LiGaS2 (space group R3m), neutral Ga interstitial, 28-atom cell
functional: PBE+D3(BJ)
theoretical widest gap near the Fermi level: 1.412 eV
theoretical gap between filled and empty levels: 0.000 eV
measured: undoped LiGaS2 (Pna21): band gap 4.15 eV

AlCo$_{4}$LiSe$_{8}$ (space group F$\bar{4}$3m), neutral $\mathrm{v_{Se}}$ center (next to 1 Al and 3 Co), 28-atom cell
functional: DFT-HSE06
theoretical widest gap near the Fermi level: 0.887 eV
theoretical gap between filled and empty levels: 0.887 eV

NaNCO (space group R3m)
functional: AM05
theoretical widest gap near the Fermi level: 4.644 eV
theoretical gap between filled and empty levels: 4.644 eV

WO3 (space group P4/mmm), neutral W interstitial, under -0.5% of biaxial strain in the (001) plane, 32-atom cell
functional: DFT-PBE
remark: doubtful: the moment doesn't fit the electron count, so bands are partly filled on this k-mesh
theoretical widest gap near the Fermi level: 0.891 eV
theoretical gap between filled and empty levels: 0.000 eV
measured: undoped WO3 (P21/c): band gap 2.7 eV (indirect)